Calculated properties

| Formula | Case | Theory | Remark | Result |
|---|---|---|---|---|
| wurtzite Al₀.₇₅Sc₀.₂₅N co-doped with Si on 4.17% of cation sites and C on 4.17% of anion sites | no applied stress, one SQS realization with cell contents Al₃₄Sc₁₂Si₂C₂N₄₆, uniformly poled (one domain) | HSE06 hybrid DFT | not checked against measurements | piezoelectric tensor component e33 2.43 C/m²; piezoelectric tensor component e31 -0.73 C/m²; piezoelectric tensor component e15 -0.25 C/m²; thin-film piezoelectric stress constant e31,f (clamped) -2.05 C/m² |
| erbium-doped wurtzite AlN (33.3% of cation sites) | no applied stress, one SQS realization with cell contents Al₃₂Er₁₆N₄₈, uniformly poled (one domain) | DFT-LDA | not checked against measurements | piezoelectric tensor component e33 2.26 C/m²; piezoelectric tensor component e31 -0.80 C/m²; piezoelectric tensor component e15 -0.38 C/m²; thin-film piezoelectric stress constant e31,f (clamped) -2.13 C/m² |
| antimony-doped wurtzite AlN (16.7% of cation sites) | no applied stress, one SQS realization with cell contents Al₄₀Sb₈N₄₈, uniformly poled (one domain) | HSE06 hybrid DFT | not checked against measurements | piezoelectric tensor component e33 1.03 C/m²; piezoelectric tensor component e31 -0.08 C/m²; piezoelectric tensor component e15 -0.12 C/m²; thin-film piezoelectric stress constant e31,f (clamped) -0.38 C/m² |
| wz-GaN with O impurities on 6.25% of anion lattice sites, compensated by vacancies on 2.08% of cation lattice sites | Ga₄₇N₄₅O₃ supercell, zero stress, monodomain | DFT-LDA | not checked against measurements | piezoelectric tensor component e33 0.78 C/m²; piezoelectric tensor component e31 -0.50 C/m²; piezoelectric tensor component e15 -0.33 C/m²; thin-film piezoelectric stress constant e31,f (clamped) -0.69 C/m² |
| polar Pca2₁ phase of Hf₀.₅Zr₀.₅O₂ with 12.5 cat.% Gd and compensating vacancies on 3.12% of O sites | biaxially strained (-2%) (111) film, one Hf₁₄Zr₁₄Gd₄O₆₂ special quasi-random supercell, monodomain state, direction 1 the long axis and direction 3 the polar axis, with P measured from fluorite | DFT-LDA | not checked against measurements | piezoelectric tensor component e33 -1.35 C/m²; piezoelectric tensor component e31 -0.10 C/m²; piezoelectric tensor component e32 -1.17 C/m²; piezoelectric tensor component e15 0.19 C/m²; piezoelectric tensor component e24 0.79 C/m² |
| HfO₂:Zr (Pca2₁, Zr on 50% of cation sites) | fully relaxed (zero stress), one Hf₁₆Zr₁₆O₆₄ SQS realization, single ferroelectric domain, Voigt axes 1 ∥ long lattice vector and 3 ∥ P counted from fluorite | r2SCAN meta-GGA | not checked against measurements | piezoelectric tensor component e33 -1.37 C/m²; piezoelectric tensor component e31 -1.87 C/m²; piezoelectric tensor component e32 -1.66 C/m²; piezoelectric tensor component e15 -0.30 C/m²; piezoelectric tensor component e24 0.68 C/m² |
| polar orthorhombic (Pca21) Hf₀.₅Zr₀.₅O₂ with Sc on 3.12% of the cation sites and Ta on 3.12% of the cation sites | fully relaxed (zero stress), one Hf₁₅Zr₁₅ScTaO₆₄ SQS realization, single ferroelectric domain, Voigt axes 1 ∥ long lattice vector and 3 ∥ P counted from fluorite | DFT (PBEsol) | not checked against measurements | piezoelectric tensor component e33 -1.43 C/m²; piezoelectric tensor component e31 -1.63 C/m²; piezoelectric tensor component e32 -1.59 C/m²; piezoelectric tensor component e15 -0.26 C/m²; piezoelectric tensor component e24 0.72 C/m² |
| polar orthorhombic (Pca21) Hf0.5Zr0.5O2 with Ce on 6.25% of the cation sites | (111) film at +3% biaxial strain, one quasi-random Hf15Zr15Ce2O64 cell, single domain, axis 1 the long one and 3 along the polarization as counted from fluorite | DFT-LDA | not checked against measurements | piezoelectric tensor component e33 -1.69 C/m²; piezoelectric tensor component e31 -2.33 C/m²; piezoelectric tensor component e32 -1.97 C/m²; piezoelectric tensor component e15 -0.30 C/m²; piezoelectric tensor component e24 0.86 C/m² |